| formula | case | functional | remark | result |
|---|---|---|---|---|
| aqueous cleavage of the Si-Si bond of SiH2(OH)-SiH2BH3⁻ (a cluster model of boron-doped silicon) by water | 3 further explicit waters, in pure water, direct path with no adduct | DLPNO-CCSD(T)/CBS//B3LYP-D4 plus ωB97M-V/SMD solvation | this method missed its lab check | Gibbs energy barrier at 25 °C (largest rise from the reactants or any minimum reached first) 185.0 kJ/mol; log10 of the Eyring rate per bond in s⁻¹ (25 °C, in pure water) -19.6 |
| the aqueous cleavage of the Si-N bond of Si(NH2)F2-NHSiH3 (a cluster model of silicon nitride) by HF with H3O⁺ | 3 further explicit waters, etchant at 1 mol/L, its parts already together, associative path | r2SCAN-D4/SMD//B3LYP-D4 | this method missed its lab check; probably overstates the barrier, as another protonated group would leave first; ωB97M-V's Si-N barriers are far below those from measured etch rates | Gibbs energy barrier at 25 °C (largest rise from the reactants or any minimum reached first, even off the path) 46.4 kJ/mol; log10 of the Eyring rate per bond in s⁻¹ (25 °C, 1 mol/L of preassociated etchant) 4.7 |
| the aqueous oxidation of the Si-Si bond of SiH2(OH)-Si(OH)3 (a cluster model of silicon) by peracetic acid | 3 further explicit waters, etchant at 1 mol/L, multistep oxidation | ωB97M-V/SMD//B3LYP-D4 | this method missed its lab check | Gibbs energy barrier at 25 °C (largest rise from the reactants or any minimum reached first) 75.1 kJ/mol; log10 of the Eyring rate per bond in s⁻¹ (25 °C, 1 mol/L of etchant) -0.4; log10 of the second-order Eyring rate constant per bond in L mol⁻¹ s⁻¹ (25 °C, dilute limit) -0.4 |
| HF attack on a Si(OH)$_{3}$-N(CH$_{3}$)$_{2}$ cluster representing SiCN with Si–N bond rupture in aqueous medium | 3 further explicit waters, etchant at 1 mol/L, associative path | PBE0-D3(BJ)/SMD//B3LYP-D4 | this method missed its lab check; ωB97M-V's Si-N barriers are far below those from measured etch rates | Gibbs energy barrier at 25 °C (largest rise from the reactants or any minimum reached first) 20.0 kJ/mol; log10 of the Eyring rate per bond in s⁻¹ (25 °C, 1 mol/L of etchant) 9.3 |
| hydrolytic cleavage of the Si-Si bond of SiH(SiH$_{3}$)F-SiH$_{3}$ in liquid water (cluster model for Si) | 3 further explicit waters, in pure water, an alternative to the lowest path found, associative path | DLPNO-CCSD(T)/CBS//B3LYP-D4 plus ωB97M-V/SMD solvation | this method missed its lab check | Gibbs energy barrier at 25 °C (largest rise from the reactants or any minimum reached first) 111.5 kJ/mol |
| F⁻ attack on the germanium model cluster GeH$_{2}$F-GeH$_{3}$ with Ge–Ge bond rupture in aqueous solution | 3 further explicit waters, etchant at 1 mol/L, direct path with no adduct | ωB97M-V/SMD//B3LYP-D4 | this method missed its lab check; ωB97M-V's barriers for Ge and SiGe are far above those from measured etch rates | Gibbs energy barrier at 25 °C (largest rise from the reactants or any minimum reached first) 126.6 kJ/mol; log10 of the Eyring rate per bond in s⁻¹ (25 °C, 1 mol/L of etchant) -9.4; log10 of the second-order Eyring rate constant per bond in L mol⁻¹ s⁻¹ (25 °C, dilute limit) -9.4 |
| attack of H$_{2}$O$_{2}$ on the oxidized tantalum nitride surface model TaO(OH)$_{2}$-NHTaO(OH)$_{2}$ in water that cleaves Ta–N and leaves O–O intact | 3 further explicit waters, etchant at 1 mol/L, a path on which the metal first binds the new group | LC-ωPBE-D3(BJ)/SMD//B3LYP-D4 | this method missed its lab check; rough, as its top isn't a saddle; the metal has fewer neighbors than in many solids, so may react far more easily than its film; the metal may hold too few waters; ωB97M-V's barriers on metals are below measured ones; forms with a further bridge, which can be much lower, were left out | Gibbs energy barrier at 25 °C (largest rise from the reactants or any minimum reached first) 33.0 kJ/mol; log10 of the Eyring rate per bond in s⁻¹ (25 °C, 1 mol/L of etchant) 7.0 |
| B–F bond cleavage in [B(OH)F$_{2}$–F]⁻ via acid hydrolysis with aqueous H$_{3}$O⁺ | 3 further explicit waters, etchant at 1 mol/L, dissociative path | LC-ωPBE-D3(BJ)/SMD//B3LYP-D4 | this method missed its lab check; rough, as its top isn't a saddle | Gibbs energy barrier at 25 °C (largest rise from the reactants or any minimum reached first) 82.6 kJ/mol; log10 of the Eyring rate per bond in s⁻¹ (25 °C, 1 mol/L of etchant) -1.7 |